First-principles data

## Co3CuNi in Cm, No. 8
HSE06 results
remark: doubtful: the cell isn't fully relaxed
calculated E_gap: 0.0 eV

## NbW, (010) film, approx. thickness: 11 Å, orientation: {100} (parent cubic basis), substitution: Ta for outermost W
PBEsol results
calculated E_gap: 0.0 eV

## Al2V2O7(001) slab in C2/c, No. 15, 4.8 Å slab
HSE06 results
calculated E_gap: 3.0 eV

## ZrRh3Zn2(10-10) slab in P-3m1, No. 164, 11.3 Å slab
r2SCAN results
calculated E_gap: 0.0 eV

## In3Al2As4Sb in Imm2, No. 44
HISS results
calculated E_gap: 1.2 eV

## TaMo3C2N2(11-20) slab in P-6m2, No. 187, 7.2 Å slab
HSE06 results
calculated E_gap: 0.0 eV

## LaRhNiSi2 in P4/nmm, No. 129
HSE12s results
calculated E_gap: 0.0 eV

## NiAgBi2(11-20) slab in P-3m1, No. 164, 12.9 Å slab
PBEsol results
calculated E_gap: 0.0 eV

## Ca2AgN(110) slab in Cmcm, No. 63, 10.4 Å slab
optB88-vdW results
calculated E_gap: 0.0 eV

## Be6NiZn(11-20) slab in R-3m, No. 166, 7.3 Å slab
HSE12 results
calculated E_gap: 0.0 eV

## CoCu2 in P2/m, No. 10
HSE06 results
calculated E_gap: 0.0 eV

## Mg2Zn2SSe3 in Cm, No. 8
WC results
calculated E_gap: 1.7 eV